Calculated properties

wadsleyite-type zinc silicate, Si-site Ni (Ni(Si)), 1 of 4 replaced; GGA-PBEsol; substitutional energy: 7.58 eV
Mg2Ir5B2Ge [P4/mbm, no. 127], B-site P (P(B)), 1 of 8 replaced; GGA-PBEsol; density of states within about 0.4 eV of the Fermi energy: 0.229 states/eV per atom
Ru4RhNi [P3m1, no. 156]; PET-OMat-S (machine-learned potential); lowest q = 0 optical phonon frequency ν_opt (minus sign if imaginary): 76.82 cm⁻¹
Co2NiAl [P4/mmm], Ga substituting for Al, 1 in 8; PET-OMat-S (machine-learned potential); substitutional energy: 0.56 eV